Simulation summary

LaNb3O9 in P21/m, electrons by HSE06+SOC -> max. power factor/τ (T = 300 K) 13 ×10¹⁰ W/(m K² s), max. power factor/τ (T = 600 K) 33 ×10¹⁰ W/(m K² s), max. power factor/τ (T = 900 K) 49 ×10¹⁰ W/(m K² s)